First-principles data

| Crystal | Symmetry | Case | Functional | Result | expt. |
|---|---|---|---|---|---|
| MgY2O4 | Imma | neutral Y-on-Mg antisite, 28-atom cell | hybrid DFT (HSE06) | calculated widest gap near the Fermi level 4.984 eV; calculated gap between filled and empty levels 0.000 eV | - |
| ramsdellite TiO₂ | Pnma, orthorhombic | indium substitutional on titanium, 1/8 substitution | B3LYP | calculated widest gap near the Fermi level 2.393 eV; calculated gap between filled and empty levels 1.754 eV; net spin moment of the cell 1 μB; largest spin moment on one atom 0.725 μB | TiO2 (TiO2(B)): band gap = 3.0 eV (n-type) |